Computed values

## Ni-Au-Zn compound NiAu6Zn12 [R-3m]
DFT (r2SCAN) results
average volume per atom: 15.8 A^3/atom

## thallium bismuth titanium telluride (Tl3Bi2TiTe6) [C2/m]
r2SCAN+rVV10 results
Bi-site Vzz: 1.97 ×10²¹ V/m²
Bi quadrupolar asymmetry parameter ηQ: 0.50
unsigned quadrupole coupling constant (QCC) of Bi: 20.1 MHz
maximum bismuth nuclear quadrupole resonance (NQR) frequency: 3.28 MHz
Ti-site Vzz: 6.00 ×10²¹ V/m²
Ti quadrupolar asymmetry parameter ηQ: 0.45